formula  space group  system  method  lattice strain perpendicular to the (001) planes [%]
HfNbZrTiO8  I-4  +3.6% biaxial strain in the (001) plane  DFT (PBE)  -2.314
tetragonal TiNiSi2  P4/mmm  (001) in-plane biaxial strain of +2%  DFT (PBEsol)  -1.707
tetragonal Mg6CdZnO8  P4/mmm  (001) in-plane biaxial strain of +0.75%  DFT (PBE)  -0.606
tetragonal Fe2ZrSi2  I4/mmm  (001) in-plane biaxial strain of +2.4%  DFT (PBEsol)  -2.440
tetragonal BaSr2Ti3O9  P4/mmm  (001) in-plane biaxial strain of -0.8%  r2SCAN meta-GGA  0.533
tetragonal CdGeS2  I4/mcm  (001) in-plane biaxial strain of +3.6%  rev-vdW-DF2  -0.267
CuAu-ordered GaAs0.5Sb0.5  P-4m2  (001) in-plane biaxial strain of +3%  DFT (PBEsol)  -2.942
tetragonal RuRh2CoAl4  P4mm  (001) in-plane biaxial strain of -1.5%  DFT (PBEsol)  1.172
YSc2InN4  I-4m2  +2.25% biaxial strain in the (001) plane  DFT (PBEsol)  -1.395
tetragonal BaCrO2  P4/mmm  (001) in-plane biaxial strain of -3%  DFT (PBE)  3.059
tetragonal HfZrCu2Si4  P4mm  (001) in-plane biaxial strain of +1%  DFT (PBE)  -0.928
SnSi6C7  I-4m2  -2% biaxial strain in the (001) plane  DFT (PBE)  1.369
tetragonal Nd2BiO2  I4/mmm  (001) in-plane biaxial strain of +2%  DFT (PBEsol)  -1.930
tetragonal Si2CGe  P-4m2  (001) in-plane biaxial strain of +1%  DFT (PBE)  -0.847
PdPbBi  I4mm  +1.5% biaxial strain in the (001) plane  PBE+D3(BJ)  -1.458
tetragonal Th2SbN2  I4/mmm  (001) in-plane biaxial strain of -3%  r2SCAN meta-GGA  2.407
tetragonal ordered AlAs0.5Sb0.5  P-4m2  (001) in-plane biaxial strain of +2%  DFT (PBEsol)  -2.066
tetragonal BaPbHf2O6  P4/mmm  (001) in-plane biaxial strain of -3%  DFT-LDA  1.641
tetragonal Cu2AlGaS4  I-4  (001) in-plane biaxial strain of -3%  DFT (PBE)  3.463
tetragonal RuPd2NiGe2  P-4m2  (001) in-plane biaxial strain of -0.5%  DFT (PBEsol)  0.547
tetragonal WGeSi  I4mm  (001) in-plane biaxial strain of +0.5%  DFT (PBE)  -0.208
tetragonal YFe2Si2  I4/mmm  (001) in-plane biaxial strain of -1%  DFT (PBEsol)  1.031
tetragonal cadmium(II) fluoride  P42/mnm  (001) in-plane biaxial strain of +1.2%  DFT (PBEsol)  -1.171
tetragonal Ag2InSn  P4/mmm  (001) in-plane biaxial strain of +1%  DFT (PBEsol)  -0.891